Calculated properties

Compound	Space group	Case	Functional	Remark	Result
Ta5Mo	C2/m	-	r²SCAN	-	DOS within ~0.4 eV of E_F 1.053 states/eV per atom
Y3Zr3TaN8	R-3m	-	GGA-PBEsol	-	DOS within ~0.4 eV of E_F 0.178 states/eV per atom
Re4Al11	P-1	neutral C_i, 30 atoms per supercell	HSE	-	DOS within ~0.4 eV of E_F 0.196 states/eV per atom
Mg2VO4	Fd-3m	Au substituting for V, 1 in 4	GAM	-	DOS within ~0.4 eV of E_F 0.342 states/eV per atom; maximum local spin moment 0.525 μB
Pd12In3Sn	P4/mmm	Ge_In (site 1 of 2), sublattice concentration 1/6	r²SCAN	-	DOS within ~0.4 eV of E_F 0.639 states/eV per atom
MnNi3S4	P-43m	Cr_Mn, sublattice concentration 1/4	HSE	-	DOS within ~0.4 eV of E_F 0.486 states/eV per atom
Ca2HfZrSb4	P2/m	-	revTPSS	-	DOS within ~0.4 eV of E_F 0.266 states/eV per atom
Mn7CdO12	Im-3	neutral Cd_Mn (6-fold site), 40 atoms per supercell	HSE	-	DOS within ~0.4 eV of E_F 0.049 states/eV per atom; electron spin polarization in an energy window around E_F 100 %; cell spin magnetic moment 49 μB; maximum local spin moment 3.578 μB
NpOSe	P4/nmm	Cl_Se, sublattice concentration 1/8	LDA+U	doubtful	DOS within ~0.4 eV of E_F 0.299 states/eV per atom; electron spin polarization in an energy window around E_F 57.79 %
CaAu10Ag2	P-1	-	HISS	doubtful	DOS within ~0.4 eV of E_F 0.205 states/eV per atom
ScMnAl	Imma	neutral Sc_Al, 36 atoms per supercell	r²SCAN+rVV10	-	DOS within ~0.4 eV of E_F 0.922 states/eV per atom; electron spin polarization in an energy window around E_F -39.18 %; cell spin magnetic moment 28.1 μB; maximum local spin moment 2.998 μB
Ir10CoAu	C2/m	-	GGA-PBEsol	-	DOS within ~0.4 eV of E_F 1.196 states/eV per atom; mixing energy relative to Ir5Au and Ir5Co in the Cmmm structure 23.28 meV atom⁻¹
Sc4PdAu2Ga	R-3m	-	GGA-PBEsol	-	DOS within ~0.4 eV of E_F 0.745 states/eV per atom
Nb3Ru3GeSi2	P-62m	-	LAK	-	DOS within ~0.4 eV of E_F 0.619 states/eV per atom
Ga2AlP2As	Fmmm	-	TPSS	-	DOS within ~0.4 eV of E_F 0.430 states/eV per atom
W2Ir5Pt	Amm2	neutral Va_W (site 2 of 2), 32 atoms per supercell	GGA-PBEsol	-	DOS within ~0.4 eV of E_F 0.573 states/eV per atom